{"formula": "amorphous Ga2O3", "case": "one Ne atom, at one cell's lowest site, centred 2.72 Å from the nearest atom of the undisturbed glass, closest contact Ne to O 2.78 Å, at rest", "xc": "r²SCAN+rVV10", "remark": "a learned potential made the glass", "Bader charge of Ne [e]": -0.03, "largest displacement of an atom of the glass [Å]": 0.07, "strain energy of the glass [eV]": 0.01}